First-principles data

- MgRh2Y2 in C2/c: r²SCAN formation energy -0.71 eV atom⁻¹
- AgAu3La2 in Imm2: r²SCAN formation energy -0.71 eV atom⁻¹
- C2Co3Ta6V3 in Imm2: r²SCAN formation energy -0.40 eV atom⁻¹
- GeOsRuTi in F-43m: r²SCAN formation energy -0.60 eV atom⁻¹
- Y8GeSb4Se3 in R-3m: r²SCAN+rVV10 formation energy -1.64 eV atom⁻¹
- As2CeLaO2Zn2 in P4mm: r²SCAN formation energy -2.05 eV atom⁻¹
- Ge10Ni4Yb5 in P4/mbm: r²SCAN formation energy -0.62 eV atom⁻¹
- Tl2ReF7 in C2/c: r²SCAN formation energy -2.27 eV atom⁻¹
- Cu2InPt3 in Cmmm: r²SCAN formation energy -0.34 eV atom⁻¹
- As4Ni4Sr3 in Immm: r²SCAN formation energy -0.79 eV atom⁻¹
- Br2Pa2S in R-3m: r²SCAN+rVV10 formation energy -1.54 eV atom⁻¹
- Ge2Pt2Sn in C2/m: r²SCAN formation energy -0.39 eV atom⁻¹
- LiO4RhTi in Imma: r²SCAN formation energy -2.27 eV atom⁻¹
- BiCsSn in P6_3mc: r²SCAN+rVV10 formation energy -0.38 eV atom⁻¹
- Ag2TaV2S6 in P-1: r²SCAN formation energy -0.91 eV atom⁻¹
- Ga4ScZn in Immm: r²SCAN formation energy -0.28 eV atom⁻¹
- K6O6Pu in R-3: r²SCAN formation energy -1.98 eV atom⁻¹
- AlBa2CaSn2 in Ibam: r²SCAN formation energy -0.61 eV atom⁻¹
- CCaInLa2 in P4/mmm: r²SCAN formation energy -0.37 eV atom⁻¹
- CNP2Zr4 in P-3m1: r²SCAN formation energy -1.45 eV atom⁻¹
- Y2Au3Ga2 in C2/m: r²SCAN formation energy -0.76 eV atom⁻¹
- Cu3Sn5Sr2 in Ibam: r²SCAN formation energy -0.35 eV atom⁻¹
- ClFGe in P1: r²SCAN+rVV10 formation energy -1.56 eV atom⁻¹
- IrScZn2 in Pmmn: r²SCAN formation energy -0.59 eV atom⁻¹